tetragonal SiGeO4 in P-421m, no. 113 by GGA-PBE -> lowest optical phonon at the zone centre (negative if imaginary) 189.7 cm⁻¹, mean electronic relative permittivity 3.945, long-wavelength refractive index (mean over directions) 1.986, birefringence (extraordinary less ordinary index) 0.070
orthorhombic SnZrSr2O6 in Amm2, no. 38 by MACE-MPA-0 (machine-learned potential) -> lowest optical phonon at the zone centre (negative if imaginary) 25.72 cm⁻¹
monoclinic CrMoO6 in Pm, no. 6 by PET-OMAD-S+D3(BJ) (machine-learned potential) -> lowest optical phonon at the zone centre (negative if imaginary) 61.36 cm⁻¹
trigonal Te in P3121, no. 152, shear strain of +2.25% between the [1-100] and [11-20] directions by PET-MAD-S 1.6+D3(BJ) (machine-learned potential) -> lowest optical phonon at the zone centre (negative if imaginary) 85.29 cm⁻¹
orthorhombic TaHfCo4Si4 in Cmmm, no. 65 by PET-OMat-S (machine-learned potential) -> lowest optical phonon at the zone centre (negative if imaginary) 53.38 cm⁻¹
cubic AgScO3 in Pm-3m, no. 221 by MACE-MPA-0 (machine-learned potential) -> lowest optical phonon at the zone centre (negative if imaginary) -317.6 cm⁻¹
GaAl2AsSb2 in Imm2, at 1.5 GPa by r²SCAN -> lowest optical phonon at the zone centre (negative if imaginary) 67.89 cm⁻¹
tetragonal Ca4PBiO in I4mm, no. 107, at the lattice parameters of Ca4AsBiO by MACE-MPA-0 (machine-learned potential) -> lowest optical phonon at the zone centre (negative if imaginary) 67.08 cm⁻¹